r2SCAN+U run on trigonal BiCdO6Pu (space group No. 163) finished: mean Bader charge on bismuth atoms = 2.01 e, mean Bader charge on cadmium atoms = 1.42 e, mean Bader charge on plutonium atoms = 2.72 e, mean Bader charge on oxygen atoms = -1.03 e